DFT results

We ran rev-vdW-DF2 on solid Pd(C7H5O2)2 (C7H5O2 has SMILES O=c1cccccc1[O-]) (molecular crystal, space group P21/c, Z = 4 in the primitive cell) and found that its average palladium–oxygen bond length is 1.992 Å, its closest intermolecular O···H contact is 2.28 Å, its shortest intermolecular C···C distance is 3.27 Å, its closest intermolecular C···H contact is 2.72 Å and its shortest intermolecular Pd···Pd distance is 3.78 Å.